Calculated properties

Q: What does MACE-MPA-0 (machine-learned potential) give for PbNiPt2O6 [Cmmm]?
A: The atomic volume is 12.5 A^3/atom.

Task: estimate the MACE-MPA-0 (machine-learned potential) result for InTi7N2 [Fm-3m].
Answer: atomic volume 14.6 A^3/atom

Task: estimate the r²SCAN result for Bi4Mg4CaBa [Cmme].
Answer: atomic volume 31.2 A^3/atom

Q: What does MACE-MPA-0 (machine-learned potential) give for Zr2MnCu [P4/mmm] (P4/mmm order with 67% unlike pairs)?
A: The atomic volume is 17.0 A^3/atom.